First-principles data

monoclinic ScGa2AlO6 (Cm), at 10 GPa by DFT-PBE -> mean electron mass 0.35 electron masses
HfSTe, sheet by DFT-PBE (remark: doubtful) -> work function 4.66 eV
MgZn4S5 (R3m) by DFT-PBE -> lattice constant a 3.881 Å, lattice constant c 47.70 Å, density 3.571 g/cm³, mean distance to the nearest neighbour 2.366 Å, shortest distance from Mg to its first shell of neighbours 2.411 Å, longest distance from Mg to its first shell of neighbours 2.468 Å
AsCuS2 (P3m1) by DFT-PBE -> hole mass (harmonic mean over directions) 0.371 m_e
orthorhombic Fe3CoNi8 (Pmmm), -2.25% biaxial strain in the (100) plane by DFT (LDA) -> density of states within about 0.4 eV of the Fermi level 0.882 states/eV per atom, spin polarisation near the Fermi level -49.62 %, largest spin moment on one atom 2.775 μB
monoclinic ordered CaBr1.5Cl0.5 (Pm), +1.2% uniaxial strain along [001] by DFT (r2SCAN) -> calculated smallest direct gap 5.143 eV
LiIn2Sn (Fm-3m) by BLYP (remark: doubtful: the cell is unstable against strain in DFT) -> elastic constant C11 16.37 GPa, elastic constant C12 26.65 GPa, elastic constant C44 -2.81 GPa
orthorhombic Na2PtO2 (Immm), +1.5% uniaxial strain along [001] by hybrid DFT (HSE06) (remark: doubtful: the k-points may have missed a band edge, or a crossing of bands) -> calculated band gap 3.14 eV